compound; space group; case; functional; remark; result
ZnHgO2; I-42d; -; PET-OMAD-S (machine-learned potential); -; atomic volume 14.2 Å^3/atom
Ba3Pd7In2; C2/m; -; GGA-PBEsol; doubtful: it relaxed to a cell whose proportions differ from the given one's by over 8%; compression modulus 85 GPa
B2 RuAl; Pm-3m; Sb substituting for Al, 25% Sb; optB88-vdW; -; near-Fermi-level density of states (DOS, window half-width ≈ 0.4 eV) 0.481 states/eV per atom
ZnCdS2; Pmm2; -; LDA; -; "theoretical max. energy gap near E_F 1.136 eV; theoretical energy gap between occupied and unoccupied states 1.136 eV"
CsTaAsPO8; Cm; -; SevenNet-l3i5 (machine-learned potential); -; highest Γ-point phonon frequency of the simulation cell 1169 cm⁻¹
Fe2Pt3Ni4; C2/m; -; EAM (force field); -; atomic volume 11.9 Å^3/atom
NbTaC; P3m1; -; HSE; -; near-Fermi-level density of states (DOS, window half-width ≈ 0.4 eV) 0.224 states/eV per atom
Sr5N2Se2; C2/m; -; HSEsol; -; electron effective mass m* 0.26 m₀